Simulation summary

Formula, Case, Theory, Remark, "Bader charge QB (reacting Ga, TS) [e]", "Bader charge QB (reacting O, TS) [e]", "Bader charge QB (reacting Hf, TS) [e]", "Bader charge QB (reacting Cl, TS) [e]"
bare amorphous InGaZnO4, "reaction HfCl3* → HfCl2* + Cl* (further dissociation; following HfCl4 → HfCl3* + Cl*; the grafted Hf is bonded to three O of the surface), 1.16 nm² cell", r2SCAN+rVV10, one patch of a glass that a learned potential made; other bonds change too; charges from the smooth valence density, 1.91, -1.29, 2.54, -0.64